| Crystal | Space group | System | Functional | Remark | Result |
|---|---|---|---|---|---|
| (0001)-oriented covellite CuS surface | P6₃/mmc, #194 | 22.0 Å film | BLYP | - | γ_surf 0.45 J/m² |
| monoclinic SnHfSe₂S₂ | Cm, #8 | - | AM05 | doubtful | electron band mass 0.44 m_0 |
| CoCuGaAs | Pmn21 | (010) surface, 11.5 Å film | DFT (r2SCAN) | - | work function φ 4.58 eV |
| (110)-oriented CuAu-type BiNa surface | - | 12.0 Å film | DFT (PBEsol) | - | γ_surf 0.36 J/m² |
| Hf2GaSb3 | P-4m2 | Pb substituting for Ga, 1 in 4 | DFT (r2SCAN) | - | lattice constant a 3.956 Å; lattice constant c 8.680 Å; ⟨dNN⟩ (dopant site, 8-fold coordination) 2.984 Å; lattice volume change on a per-atom basis 2.599 % |
| chalcopyrite InCuSe₂ | I4̄2d, #122 | Sn at the In position, 12.5% Sn | DFT (PBE) | - | lattice constant a 5.886 Å; lattice constant c 11.84 Å; ⟨dNN⟩ (dopant site, 4-fold coordination) 2.753 Å; lattice volume change on a per-atom basis 0.836 % |
| trigonal Al₂Ga₃InN₆ | P3m1, #156 | Cd at the Al position (site 2 of 2), 1 in 6 | DFT (r2SCAN) | doubtful: the moment doesn't fit the electron count, so bands are partly filled on this k-mesh | theoretical max. energy gap near EF 1.760 eV; theoretical energy of the lowest unoccupied state relative to the highest occupied state 0.000 eV |
| Li2AgAuO2 | Fmmm | - | r2SCAN+D3(BJ) | - | theoretical VBM–CBM gap 1.71 eV |
| BaCoMnGe2 | Fdd2 | - | SevenNet-0 (machine-learned potential) | - | volume 20.8 Å³ per atom |
| (112̄0)-oriented NiAs-type PdSb surface | - | 6.1 Å film | DFT (PBEsol) | - | average nearest-neighbor distance ⟨dNN⟩ 2.645 Å; z_max − z_min of the slab's atomic positions 4.044 Å; shortest interatomic distance 2.605 Å |
| Co2GeSi | P21 | (001) surface, 13.5 Å film | LAK | - | theoretical VBM–CBM gap 0.00 eV |
| (112̄0)-oriented rhombohedral ZnGaInO₄ surface | R3m, #160 | 8.3 Å film | SevenNet-l3i5+D3(BJ) (machine-learned potential) | - | γ_surf 1.26 J/m² |